Calculated properties

V4Mn2Ga3C3 (C2/c) by r2SCAN meta-GGA -> magnetic moment 0.44 Bohr magnetons per atom